Task: estimate the r2SCAN, for the best-conducting or the mean polarisation result for B27 hafnium monoboride (remark: above a zero of ε1 at 1.74 eV that is too damped to count).
Answer: first plasmon energy Ep (best-conducting or mean polarisation) 20.90 eV

Q: What does r2SCAN give for Rb3NbTe4 (Cmc21)?
A: The ion-clamped dielectric constant is 4.87.